When the reaction Ir(EtCp)(chd)* → Ir(chd)* + (EtCp)* on Ir(111) precovered with 5.0 O per nm² (1.61 nm² cell, chd: 1,3-cyclohexadiene) is calculated with optB88-vdW//rev-vdW-DF2 (remark: the same calculation in rev-vdW-DF2 missed its lab check on clean surfaces' barriers; any barrier to entering the layer is left out; DFT didn't follow the whole path), the transition-state energy relative to the gas-phase reactant is -0.52 eV. When the reaction Hf(cyclo[CCHCHCHCH])(CH3)2(Cp)* → Hf(CH3)2(Cp)* + cyclo[CCHCHCHCH]* on Hf/N-terminated HfN(100) is calculated with RPBE//rev-vdW-DF2 (remark: this method puts whole depositions too far uphill), the Δ_rE for separately adsorbed species is 0.12 eV.